Task: estimate the r2SCAN+rVV10 result for a B atom (in BCl2; bonded to 2 Cl, and to 2 Si of the surface) of reacted BCl3 (split into BCl2 (on Ni and Si) and Cl (on Si)) on bare NiSi(010), in the setting Pnma, whose b is the shortest axis (coverage 0.89 per nm²) (remark: the thin slab distorts; the surface is metastable, as it has a lower form; other products may be lower).
Answer: shortest bond length B-Cl 1.81 Å, longest bond length B-Cl 1.90 Å, shortest bond length B-Si (to the surface) 2.10 Å, longest bond length B-Si (to the surface) 2.12 Å and height above the adsorbate-free surface's top heavy atom 1.5 Å

Q: What does r2SCAN+rVV10 give for a B atom (in BCl2; bonded to 2 Cl, and to 2 Rh of the surface) of reacted BCl3 (split into BCl2 (on Rh) and Cl (on Rh)) on pristine Rh(111) (areal coverage of 1.01 per square nanometer) (remark: other products may be lower)?
A: The shortest bond length B-Cl is 1.84 Å, the longest bond length B-Cl is 1.86 Å, the bond length B-Rh (to the surface) is 2.07 Å and the height above the adsorbate-free surface's top heavy atom is 1.6 Å.